Computed values

[HSE06] RbAuUSeS2 in Cmcm, orthorhombic: calculated band gap = 2.08 eV
[r2SCAN] molybdenum iron germanide (MoFe2Ge3) in Pmc21, orthorhombic: calculated band gap = 0.00 eV
[HSE06] RbCoAsO4 in R-3: calculated band gap = 3.77 eV
[HSE06] bismuth sulfide (BiS) in Pnma, orthorhombic: calculated band gap = 0.57 eV
[HSE06] rubidium dysprosium tin chloride (RbDySnCl6) in P312, trigonal (remark: 4f levels left out): calculated band gap = 4.79 eV
[r2SCAN+U] copper iron vanadium oxide (CuFeV4O12) in C2, monoclinic: calculated band gap = 0.45 eV
[HSE06] Ba5Pt2O9 in P321: calculated band gap = 3.68 eV
[HSE06] GeAs2O4 in P21/c, monoclinic: calculated band gap = 3.98 eV
[HSE06] PbBrF in P4/nmm, tetragonal: calculated band gap = 3.52 eV
[HSE06] silver iron gallium oxide (Ag2FeGaO4) in P-3m1, trigonal: calculated band gap = 2.22 eV
[HSE06] calcium phosphide (CaP4) in P21/c, monoclinic: calculated band gap = 1.09 eV
[HSE06] sodium cerium chromium sulfide (Na3Ce2CrS6) in C2/m, monoclinic: calculated band gap = 2.32 eV